DFT results

acid dissociation [HfCl(OH)3(H2O)2] ⇌ [HfCl(OH)4(H2O)]⁻ + H⁺ in water
functional: PBE0-D3(BJ)/SMD//B3LYP-D4 with no outer waters and a literature proton hydration energy
remark: the same calculation in ωB97M-V/SMD missed its lab check; the method's mean absolute error on like measurements is 4.1 log units
dissociation constant (pKa, 25 °C): 8.3

acid ionization of [SbF2(OH)(H2O)2] to [SbF2(OH)2]⁻ and H⁺ with loss of H2O in aqueous solution
functional: ωB97M-V/SMD//B3LYP-D4 with no outer waters and a literature proton hydration energy
remark: this method missed its lab check; the method's mean absolute error on like measurements is 4.1 log units
dissociation constant (pKa, 25 °C): 2.7
ΔrG⦵(25 °C): 15.3 kJ/mol

acid dissociation [MnF2(H2O)4] ⇌ [MnF2(OH)(H2O)3]⁻ + H⁺ in water
functional: PBE0-D3(BJ)/SMD//B3LYP-D4 with 12 explicit outer waters
remark: the same calculation in ωB97M-V/SMD missed its lab check; the method's mean absolute error on like measurements is 2.2 log units
dissociation constant (pKa, 25 °C): 9.5

the aqueous equilibrium [SiF2(OH)2] + H2O ⇌ [SiF2(OH)3]⁻ + H⁺
functional: ωB97M-V/SMD//B3LYP-D4 with no outer waters and a literature proton hydration energy
remark: this method missed its lab check; the method's mean absolute error on like measurements is 4.1 log units
dissociation constant (pKa, 25 °C): 2.5
ΔrG⦵(25 °C): 14.0 kJ/mol

dissociation equilibrium [BiCl(H2O)7]²⁺ ⇄ H⁺ + [BiCl(OH)(H2O)4]⁺ + 2 H2O in aqueous medium
functional: r2SCAN-D4/SMD//B3LYP-D4 with 12 explicit outer waters
remark: the same calculation in ωB97M-V/SMD missed its lab check; the method's mean absolute error on like measurements is 2.6 log units
dissociation constant (pKa, 25 °C): 0.3

reaction [Pt(NH3)(H2O)3]²⁺ ⇌ [Pt(NH3)(OH)(H2O)2]⁺ + H⁺ in aqueous solution
functional: PBE0-D3(BJ)/SMD//B3LYP-D4 with 12 explicit outer waters
remark: the same calculation in ωB97M-V/SMD missed its lab check; the method's mean absolute error on like measurements is 2.2 log units
dissociation constant (pKa, 25 °C): 2.3

ionization equilibrium [PO2(OH)2]⁻ ⇌ H⁺ + [PO3(OH)]²⁻ in water
functional: ωB97M-V/SMD//B3LYP-D4 with 12 explicit outer waters plus a DLPNO-CCSD(T) correction found without them
remark: the same calculation in ωB97M-V/SMD missed its lab check; the method's mean absolute error on like measurements is 1.9 log units
dissociation constant (pKa, 25 °C): 7.1

reaction [Mn(OH)(H2O)5]²⁺ ⇌ [Mn(OH)2(H2O)4]⁺ + H⁺ in aqueous solution
functional: ωB97M-V/SMD//B3LYP-D4 with no outer waters and a literature proton hydration energy
remark: this method missed its lab check; the method's mean absolute error on like measurements is 4.1 log units
dissociation constant (pKa, 25 °C): -2.1
ΔrG⦵(25 °C): -12.0 kJ/mol

acid dissociation [MoOF3(OH)(H2O)] ⇌ [MoO2F3(H2O)]⁻ + H⁺ in water
functional: ωB97M-V/SMD//B3LYP-D4 with 12 explicit outer waters
remark: this method missed its lab check; the method's mean absolute error on like measurements is 1.6 log units; a species often fell apart among outer waters
dissociation constant (pKa, 25 °C): -9.2
ΔrG⦵(25 °C): -52.6 kJ/mol

the aqueous equilibrium [BF2(OH)2]⁻ ⇌ [BOF2(OH)]²⁻ + H⁺
functional: r2SCAN-D4/SMD//B3LYP-D4 with no outer waters and a literature proton hydration energy
remark: the same calculation in ωB97M-V/SMD missed its lab check; the method's mean absolute error on like measurements is 4.0 log units
dissociation constant (pKa, 25 °C): 29.2

the aqueous equilibrium [VOF3(OH)(H2O)]⁻ ⇌ [VO2F3]²⁻ + H2O + H⁺
functional: r2SCAN-D4/SMD//B3LYP-D4 with 12 explicit outer waters
remark: the same calculation in ωB97M-V/SMD missed its lab check; the method's mean absolute error on like measurements is 2.6 log units
dissociation constant (pKa, 25 °C): 0.2

ionization equilibrium [SbCl(OH)5]⁻ ⇌ H⁺ + [SbOCl(OH)4]²⁻ in water
functional: LC-ωPBE-D3(BJ)/SMD//B3LYP-D4 with no outer waters and a literature proton hydration energy
remark: the same calculation in ωB97M-V/SMD missed its lab check; the method's mean absolute error on like measurements is 4.1 log units
dissociation constant (pKa, 25 °C): 22.6

reaction [Ru(CH3N5)(OH)(H2O)4]²⁺ ⇌ [Ru(CH3N5)(OH)2(H2O)3]⁺ + H⁺ in aqueous solution, ligand, in any protonation state: 5-aminotetrazolate
functional: r2SCAN-D4/SMD//B3LYP-D4 with 12 explicit outer waters
remark: the same calculation in ωB97M-V/SMD missed its lab check; the method's mean absolute error on like measurements is 2.6 log units
dissociation constant (pKa, 25 °C): 1.3

the aqueous equilibrium C2H5NO2 ⇌ C2H4NO2⁻ + H⁺, ligand, in any protonation state: glycinate
functional: PBE0-D3(BJ)/SMD//B3LYP-D4 with 12 explicit outer waters
remark: the method's mean absolute error on like measurements is 1.6 log units
dissociation constant (pKa, 25 °C): 8.1

the aqueous equilibrium [HfF(OH)(H2O)5]²⁺ ⇌ [HfF(OH)2(H2O)4]⁺ + H⁺
functional: ωB97M-V/SMD//B3LYP-D4 with 12 explicit outer waters
remark: this method missed its lab check; the method's mean absolute error on like measurements is 1.6 log units
dissociation constant (pKa, 25 °C): 3.5
ΔrG⦵(25 °C): 20.0 kJ/mol

aqueous equilibrium [Bi(C2H3N3)(H2O)7]³⁺ ⇌ [Bi(C2H3N3)(OH)(H2O)4]²⁺ + 2 H2O + H⁺, ligand, in any protonation state: 1,2,4-triazole
functional: PBE0-D3(BJ)/SMD//B3LYP-D4 with no outer waters and a literature proton hydration energy
remark: the same calculation in ωB97M-V/SMD missed its lab check; the method's mean absolute error on like measurements is 4.1 log units
dissociation constant (pKa, 25 °C): -0.6